Calculations on Bi$_{4}$Ta$_{2}$O$_{11}$ in P$\bar{1}$, triclinic with DFT (PBEsol) yield an energy of formation of -2.03 eV/atom.

With hybrid DFT (HSE06), we obtain for ZnSc$_{2}$O in R$\bar{3}$m, rhombohedral an elastic constant C13 of 63.57 GPa, an elastic constant C33 of 181.4 GPa, an elastic constant C44 of 81.25 GPa, a Poisson's ratio (Hill average) of 0.227, a longitudinal speed of sound in a polycrystal of 6.602 km/s and a transverse speed of sound in a polycrystal of 3.923 km/s.

With DFT (r2SCAN), we obtain for BaLaFeSnO6 in Pc (remark: not the ground state) a mean electron mass of 2.10 m_e.

Calculations on PdPtSi in P4/nmm, tetragonal with MS-B86bl yield an energy of formation of -0.71 eV/atom.